DFT results

Formula & Symmetry & measured & Theory & Result \\
\hline
zinc tin selenide (Zn6SnSe7) & I4/mmm & - & PET-OMat-S (machine-learned potential) & cell volume per atom 21 Å^3/atom \\
copper oxide (Cu2O) & Pn-3m & Poisson's ratio 0.455 (Cu2O type, Hill average from single-crystal elastic constants, ultrasonic pulse), longitudinal speed of sound 4.5 km/s (single crystal), Debye temperature 188 K (cuprite, 298 K) & GGA-PBEsol & Poisson's ratio νH in the Hill approximation 0.478; polycrystalline P-wave velocity 4.687 km s⁻¹; aggregate shear-wave velocity VS 0.955 km s⁻¹; Debye temperature from elastic constants 139.5 K \\